We ran DFT (LDA) on TlKI₂ (11-20) in R-3m (4.9 Å slab) and found that its ionisation energy is 5.51 eV. We ran HSE06+D3 on a nanosheet of La₂GeI₂ in R-3m (1-layer) and found that its ionisation energy is 5.17 eV.